First-principles data

| formula | case | functional | remark | result |
|---|---|---|---|---|
| Pca2₁ ZrO<sub>2</sub> with Ge on 6.25% and Sn on 6.25% of the cation sites | stress-free, one quasi-random Zr28Ge2Sn2O64 cell, single domain, axis 1 the long one and 3 along the polarization as counted from fluorite | PBEsol | not checked against measurements | thin-film piezoelectric coefficient d33,f along c, substrate-clamped -6.67 pm/V |
| Pca2₁ HfO<sub>2</sub> with La on 12.5% and Mo on 6.25% of the cation sites | stress-free, one quasi-random Hf26La4Mo2O64 cell, single domain, axis 1 the long one and 3 along the polarization as counted from fluorite | HSE06 | not checked against measurements | thin-film piezoelectric coefficient d33,f along c, substrate-clamped -9.66 pm/V |
| Hf<sub>0.25</sub>Zr<sub>0.75</sub>O<sub>2</sub> (polar orthorhombic Pca2₁) doped with Ga on 12.5% of the cation sublattice and charge-balanced by vacancies on 3.12% of O sites | stress-free, one quasi-random Zr21Hf7Ga4O62 cell, single domain, axis 1 the long one and 3 along the polarization as counted from fluorite | LDA | not checked against measurements; the polar phase is strongly distorted | thin-film piezoelectric coefficient d33,f along c, substrate-clamped -4.77 pm/V |
| polar orthorhombic (Pca21) ZrO2 with Ca on 6.25% of the cation sites and compensating vacancies on 3.12% of the O sites | (111) film at 0% biaxial strain, one quasi-random Zr30Ca2O62 cell, single domain, axis 1 the long one and 3 along the polarization as counted from fluorite | PBEsol | not checked against measurements; the polar phase is strongly distorted | piezoelectric modulus d<sub>33</sub>,f of a laterally clamped film along the surface normal 2.48 pm/V |
| Cd-doped wurtzite ZnO with Cd on 8.33% of cation sites | (0001) film at -3% biaxial strain, one quasi-random Zn44Cd4O48 cell, single domain | PBEsol | the same calculation in r2SCAN+rVV10 missed its lab check; the gap is narrow, which makes responses unsure | piezoelectric modulus d<sub>33</sub>,f of a laterally clamped film along the surface normal 3.62 pm/V |
| HfO<sub>2</sub> (polar orthorhombic Pca2₁) doped with Lu on 6.25% of the cation sublattice and charge-balanced by vacancies on 1.56% of O sites | (111) film at 0% biaxial strain, one quasi-random Hf30Lu2O63 cell, single domain, axis 1 the long one and 3 along the polarization as counted from fluorite | LDA | not checked against measurements | piezoelectric modulus d<sub>33</sub>,f of a laterally clamped film along the surface normal -1.21 pm/V |
| polar orthorhombic (Pca21) HfO2 with La on 6.25% of the cation sites and compensating vacancies on 1.56% of the O sites | (001) film at 0% biaxial strain, one quasi-random Hf30La2O63 cell, single domain, axis 1 the long one and 3 along the polarization as counted from fluorite | r2SCAN+rVV10 | not checked against measurements | piezoelectric modulus d<sub>33</sub>,f of a laterally clamped film along the surface normal -3.92 pm/V |
| wurtzite-structure Zn<sub>0.67</sub>Mg<sub>0.33</sub>O with 12.5% cation-site occupancy by scandium and 6.25% charge-compensating metal-site vacancies | stress-free, one quasi-random Zn23Mg16Sc6O48 cell, single domain | r2SCAN+rVV10 | this method missed its lab check; functionals disagree widely | thin-film piezoelectric coefficient d33,f along c, substrate-clamped 43.50 pm/V |